Formula & Case & Theory & Remark & Result \\
\hline
α-cristobalite SiO2(101) surface with 4.9 Si-H groups per nm² & bis(ethylbenzene)molybdenum adsorbed, 1.63 nm² surface unit cell & r2SCAN+rVV10 & - & shortest distance from the molecule's H to the surface's Si 3.15 Å; net Bader charge of the adsorbed molecule 0.01 e \\
amorphous HfO2 surface with an OH density of 6.7 nm⁻² & (cyclopentadienyl)tris(dimethylamido)hafnium adsorbed on a full inhibitor layer of 1-hexyne (bound by BuCCH + OH* → C6H9* + H2O; 5.0 per nm²), less one molecule per cell,, 1.19 nm² surface unit cell & HSE06-D3(BJ)//r2SCAN+rVV10 & not checked against measurements; one patch of a glass that a learned potential made & molecular adsorption energy (negative if bound) -0.83 eV \\
clean ruthenium (0001) surface & reaction Ru(tmm)(CO)3 → Ru(tmm)(CO)2* + CO* (Ru(tmm)(CO)3 = tricarbonyl(trimethylenemethane)ruthenium) at a full inhibitor layer of acetone (bound by acetone → C3H5O* + ½ H2; 4.4 per nm²), less one molecule per cell,, surface cell area 1.57 nm², p = 10 Pa & transition-state theory on optB88-vdW//r2SCAN+rVV10 & not checked against measurements; a lower path may exist; from a constrained structure, not a true saddle; the inhibitors move aside, over an unknown barrier; the rate leaves out the wait in a deeper state, so may be far too fast; the top may be a constrained point on the way into the layer; with estimated vibrations & log10 of the net rate per site in s⁻¹, ignoring competing reactions (150 °C) 0.9; log10 of the net rate per site in s⁻¹, ignoring competing reactions (250 °C) 0.5; log10 of the net rate per site in s⁻¹, ignoring competing reactions (350 °C) -0.7 \\
bare TiN(100) & bis(acetylacetonato)dioxomolybdenum adsorbed on a full inhibitor layer of butanethiol (bound by BuSH → C4H9S* + ½ H2; 5.6 per nm²), 1.78 nm² cell & transition-state theory on optB88-vdW//r2SCAN+rVV10 & not checked against measurements; its electronic state is in doubt; the reference layer relaxed to a lower form; with estimated vibrations & log10 of the rate constant of molecular desorption in s⁻¹ (150 °C) 10.0; log10 of the rate constant of molecular desorption in s⁻¹ (250 °C) 11.7; log10 of the rate constant of molecular desorption in s⁻¹ (350 °C) 12.8 \\
Cu(100) with 0.5 ML Cl in fourfold hollows, c(2×2) & reaction Ru(tmm)(CO)3 → C7H5O3Ru* + H* (by C-H scission, on the surface's metal atoms; Ru(tmm)(CO)3 = tricarbonyl(trimethylenemethane)ruthenium), 1.01 nm² surface unit cell & RPBE//r2SCAN+rVV10 & not checked against measurements & reaction energy (from the separated reactants to the adsorbed products) 2.77 eV \\
bare W(110) & reaction AlCl3 → AlCl2* + Cl* at a full inhibitor layer of butanethiol (bound by BuSH → C4H9S* + ½ H2; 6.1 per nm²), less one molecule per cell,, 1.48 nm² cell & r2SCAN+rVV10 & not checked against measurements; the inhibitors move aside, over an unknown barrier; the reference layer relaxed to a lower form; the top may be a constrained point on the way into the layer & transition-state energy (relative to the separated reactants) 0.32 eV \\